Computed values

Within r2SCAN+U, FeScF8 (Fm-3m) is found to have a density of 3.37 g/cm³ and an energy above competing phases of 163 meV/atom.
Li2OsNbO6 (R3) was studied in r²SCAN, where its density equals 6.37 g/cm³, its energy above competing phases equals 27 meV/atom and its cohesive energy equals 5.60 eV/atom.
Within r2SCAN+rVV10, Ag2In2GeSe6 (Cc) is found to have a density of 5.75 g/cm³, an energy above competing phases of 7 meV/atom and a cohesive energy of 3.35 eV/atom.
Within PBE+U, inverse spinel NiMn2O4 (Imma) is found to have a density of 4.97 g/cm³.
half-Heusler ScAuSn (F-43m) was studied in r²SCAN, where its density equals 8.87 g/cm³, its energy above competing phases equals -167 meV/atom and its cohesive energy equals 4.42 eV/atom.
Experiment gives MnFe2O4 (Fd-3m) a density of 5 g/cm³ (spinel, X-ray density). jacobsite (MnFe2O4) was studied in r2SCAN+rVV10, where its density equals 5.11 g/cm³, its energy above competing phases equals 4 meV/atom, its cohesive energy equals 5.36 eV/atom and its states at Fermi level equals 0.04 per eV per atom.
Within r2SCAN+rVV10, KMnFeS3 (C2221) is found to have a density of 2.98 g/cm³, an energy above competing phases of 45 meV/atom and a cohesive energy of 4.10 eV/atom.
Within r²SCAN, L10 CrPd is found to have a density of 9.03 g/cm³, an energy above competing phases of -32 meV/atom, a cohesive energy of 3.94 eV/atom and a states at Fermi level of 1.00 per eV per atom.